Computed values

[optB88-vdW] PtNiCu2 [C2/m], (010) surface, 6.6 Å film: calculated band gap = 0.00 eV
[HSE06@PBE] In3GaTe4 (indium gallium telluride) [Pm, no. 6], atomically thin sheet, 3L: calculated band gap = 1.19 eV
[r2SCAN] MoNi intermetallic, (001) slab, approximately 11 Å in thickness, {001}-oriented with respect to the parent tetragonal axes: calculated band gap = 0.00 eV
[PBEsol] AlB3N3P [Cm, no. 8], (010) face, thickness t = 5.6 Å: calculated band gap = 1.63 eV